- calcium manganese antimonide CaMn<sub>2</sub>Sb<sub>2</sub> (space group P-3m1, no. 164): r2SCAN meta-GGA (remark: without LO-TO splitting) top zone-centre optical mode 214 cm⁻¹
- SnCs<sub>2</sub>GeBr<sub>6</sub> (space group P4/m, no. 83): WC enthalpy of formation -1.4 eV per atom